An interstitial Al atom in ordered ZnSe0.25S0.75 (space group P-43m, cubic) (an ordered alloy) was studied in DD-RSH-CAM (remark: a lower state may be missing; a charge may not be stable; the guest may have taken a host atom's site; this method missed its lab check on levels), where its zero-phonon line for hole capture in charge state +2 equals 2.17 eV, its Franck–Condon relaxation energy on hole trapping by the +2 charge state equals 0.84 eV, its photoluminescence peak energy for radiative recombination of a valence-band hole with the defect in charge state +2 equals 1.33 eV and its PL FWHM (300 K, hole capture, initial charge +2) equals 0.52 eV.
Co on Ge's site in alpha-quartz GeO2 (space group P3121) was studied in DD-RSH-CAM (remark: this method missed its lab check on levels), where its E_ZPL (electron capture, initial charge 0) equals 4.88 eV, its reorganisation energy λ for electron capture by a centre of charge 0 equals 1.11 eV, its mean phonon energy E_ph for capture of an electron by the 0 charge state equals 107 meV, its lower bound on the Huang–Rhys factor S for electron capture in charge state 0 equals 10.4, its classical activation energy for non-radiative electron capture by a centre of charge 0 equals 3.20 eV and its peak photon energy emitted if electron capture by the 0 charge state is radiative equals 3.77 eV.
Within DD-RSH-CAM, a substitutional Ru impurity at the Al site in ordered AlSb0.75As0.25 (space group P-43m, cubic) (an ordered alloy) is found to have a zero-phonon line for hole capture in charge state -1 of 0.98 eV, a Franck–Condon relaxation energy on hole trapping by the -1 charge state of 0.15 eV, an average phonon energy ⟨ħω⟩ for hole trapping at a defect of charge -1 of 26 meV, a lower bound on the electron–phonon coupling strength (Huang–Rhys S) for hole capture at defect charge -1 of 6.0, a classical energy barrier for hole capture by multiphonon emission at charge -1 of 1.10 eV and a photoluminescence peak energy for radiative recombination of a valence-band hole with the defect in charge state -1 of 0.82 eV.
An interstitial Fe atom in ordered Mg0.125Zn0.875Se (space group F-43m, cubic) (an ordered alloy) was studied in DD-RSH-CAM (remark: a lower state may be missing; this method missed its lab check on levels), where its zero-phonon line for hole capture in charge state +1 equals 2.41 eV, its Franck–Condon relaxation energy on hole trapping by the +1 charge state equals 0.71 eV, its average phonon energy ⟨ħω⟩ for hole trapping at a defect of charge +1 equals 22 meV, its lower bound on the electron–phonon coupling strength (Huang–Rhys S) for hole capture at defect charge +1 equals 31.5, its classical energy barrier for hole capture by multiphonon emission at charge +1 equals 1.03 eV and its photoluminescence peak energy for radiative recombination of a valence-band hole with the defect in charge state +1 equals 1.71 eV.